6H-ZnSe in P63mc by r2SCAN => bulk/shear modulus ratio 2.17, longitudinal wave velocity 4.47 km/s, transverse speed of sound 2.39 km/s, average acoustic velocity 2.66 km/s, characteristic Debye temperature Θ 280 K, κ_min 0.64 W m⁻¹ K⁻¹ [experimental value: ZnSe (F-43m): longitudinal speed of sound 4.58 km/s, transverse speed of sound 2.46 km/s, Debye temperature 276 K]
Y3RuZn2 in Cmmm by r2SCAN (remark: metallic, and in good metals electrons carry most of the heat) => bulk/shear modulus ratio 2.10, longitudinal wave velocity 4.46 km/s, transverse speed of sound 2.41 km/s, average acoustic velocity 2.69 km/s, characteristic Debye temperature Θ 287 K, κ_min 0.67 W m⁻¹ K⁻¹
HgIn4P4S in R3m by r²SCAN+rVV10 => bulk/shear modulus ratio 2.30, longitudinal wave velocity 4.52 km/s, transverse speed of sound 2.37 km/s, average acoustic velocity 2.65 km/s, characteristic Debye temperature Θ 268 K, κ_min 0.59 W m⁻¹ K⁻¹
MgGaCrS4 in Imma by r2SCAN => bulk/shear modulus ratio 2.37, longitudinal wave velocity 6.25 km/s, transverse speed of sound 3.25 km/s, average acoustic velocity 3.64 km/s, characteristic Debye temperature Θ 405 K, κ_min 0.99 W m⁻¹ K⁻¹